At the r2SCAN ΔSCF on r2SCAN+rVV10 geometries level, a Hf atom (bonded to 4 O, and to 2 O of the surface) of intact adsorbed Hf(OtBu)4 on monoclinic HfO2(-111) hydroxylated to 2.3 bridged and 2.3 terminal OH groups/nm² (at a coverage of 0.57/nm²) (remark: its lab check passed, but had no case like this; less sure for a transition metal in a compound) shows a core-level Hf 4f7/2 binding-energy shift (relative to the substrate's own line) of 0.04 eV, an initial-state part of the Hf 4f7/2 shift (relative to the substrate's own line) of -0.19 eV and a final-state (screening) part of the Hf 4f7/2 shift (relative to the substrate's own line) of 0.23 eV.